Calculated properties

When 12.5 O per nm² adsorbed on Ge(100)-(2×1) with both atoms of every dimer singly capped by Cl (1.28 nm² cell) is calculated with r2SCAN+rVV10 (remark: a rebuilt layer, which a real surface needn't reach), the number of back bonds broken in the simulation cell is 18. When Br-substituted rutile SnO₂(110) (initially bare, 0.8 O/nm² replaced, 2 Br per O) (1.29 nm² cell) is calculated with r2SCAN+rVV10 (remark: sensitive to the slab's thickness), the number of back bonds broken in the simulation cell is 0. When the InP(110) surface carrying 4.1 adsorbed nitrogen atoms per nm², with no adsorbates beforehand (1.47 nm² cell) is calculated with r2SCAN+rVV10 (remark: a rebuilt layer, which a real surface needn't reach), the number of back bonds broken in the simulation cell is 10. When the clean (111) surface of Cu₂O following HCl adsorption to a coverage of 4.8 molecules/nm² (1.24 nm² cell) is calculated with r2SCAN+rVV10 (remark: a rebuilt layer, which a real surface needn't reach), the number of back bonds broken in the simulation cell is 11. We ran r2SCAN+rVV10 on a structurally rearranged, initially clean (001) face of monoclinic ZrO₂ with 5.6 oxygen atoms per square nanometer each replaced by 2 F (1.07 nm² cell) and found that its number of back bonds broken in the simulation cell is 0. When the HfN(100) surface carrying 29.4 adsorbed fluorine atoms per nm², with no adsorbates beforehand (0.81 nm² cell) is calculated with r2SCAN+rVV10 (remark: a rebuilt layer, which a real surface needn't reach; the slab may be too thin), the number of back bonds broken in the simulation cell is 34.